{"compound": "Ga3 Ni4 Ru1 Y2", "space_group": "P-4m2, tetragonal", "system": "99Ru Mössbauer parameters", "method": "r²SCAN", "chemical isomer shift of Ru relative to ruthenium metal [mm/s]": -0.17, "electric quadrupole interaction parameter eQV_zz for ruthenium [mm/s]": -0.29, "ruthenium electric field gradient (Vzz) [×10²¹ V/m²]": -3.69, "η of the EFG at Ru": 0.00}
{"compound": "C3 Mn1 Sc3", "space_group": "Cmcm, orthorhombic", "method": "r²SCAN", "atomic volume [A^3/atom]": 13.2}
{"compound": "Cs1 Na1 Np1 Te3", "space_group": "P2₁/m, monoclinic", "method": "r²SCAN+rVV10", "Np-projected spin moment magnitude from a calculation with spin-orbit coupling [μB]": 3.11}
{"compound": "Al3 Co1 Hf3 Pd2", "space_group": "P-62m, hexagonal", "method": "r²SCAN", "hafnium electric field gradient (Vzz) [×10²¹ V/m²]": 5.06, "η of the EFG at Hf": 0.36, "Hf NQCC (absolute value) [MHz]": 413, "highest pure quadrupole resonance frequency of hafnium [MHz]": 87.2, "cobalt electric field gradient (Vzz) [×10²¹ V/m²]": 4.05, "η of the EFG at Co": 0.00}
{"compound": "Fe5 Ti1 Zr4", "space_group": "P4/mmm, tetragonal", "method": "r²SCAN", "450 nm reflectance [%]": 49, "550 nm reflectance [%]": 50, "633 nm reflectance [%]": 49, "650 nm reflectance [%]": 50}
{"compound": "Ca2 Mg1 Pt2", "space_group": "Immm, orthorhombic", "method": "r²SCAN", "atomic volume [A^3/atom]": 22.0}
{"compound": "Hf1 O1 Sc2 Zr1", "space_group": "P4/mmm, tetragonal", "method": "r²SCAN", "spectral position of the reflectivity minimum [nm]": 420, "reflectivity at the bottom of the spectral dip [%]": 50}
{"compound": "Zr3CuC", "space_group": "Cmcm", "method": "r²SCAN", "dNN(Zr–C) [Å]": 2.29, "dNN(Zr–Cu) [Å]": 2.74}
{"compound": "Sc1 Sn1 Ti1", "space_group": "P4/nmm, tetragonal", "method": "r²SCAN", "formation energy [eV atom⁻¹]": -0.59}
{"compound": "Ba2 Bi1 Pd6 Zn1", "space_group": "C2/m, monoclinic", "method": "r²SCAN", "perceptual lightness L*": 79, "CIELAB a* (+ red, − green)": -1, "CIE 1976 b* coordinate": 2, "C*ab": 2}
{"compound": "B2 europium telluride", "method": "r²SCAN+rVV10", "Bader partial charge averaged over Eu sites [e]": 1.36, "Bader partial charge averaged over Te sites [e]": -1.36}
{"compound": "VIr", "space_group": "Cmcm", "method": "r²SCAN", "plasma energy [eV]": 1.81, "root mean square (RMS) electron velocity on the Fermi surface [×10⁵ m/s]": 2.39, "ρ·λ [×10⁻¹⁶ Ω m²]": 45.7, "minimum plasma frequency [eV]": 1.46, "plasma frequency along the direction where it is highest [eV]": 2.29, "figure of merit ρλ along the optimal transport axis [×10⁻¹⁶ Ω m²]": 29.4}